Task: estimate the LAK result for CsTlIn$_{2}$ICl$_{3}$ (P1) (P1 chemical order, 45% hetero-pairs) (remark: doubtful: it includes the strain energy of another functional's geometry).
Answer: energy relative to the Pm ordering -14.25 meV/atom

Q: What does PET-OMat-S (machine-learned potential) give for K2MgZrSe3S (C2/m) (C2/m order with 44% unlike pairs)?
A: The energy relative to the Pm ordering is 7.501 meV/atom.

Q: What does PBEsol give for HfWO$_{5}$ (C2/m) (Cm chemical order, 71% hetero-pairs)?
A: The energy relative to the Pm ordering is -39.01 meV/atom.